cubic silver(I) phosphate, neutral vacancy on the Ag sublattice, μ_Ag at the Ag-rich limit by r2SCAN => defect formation energy 0.60 eV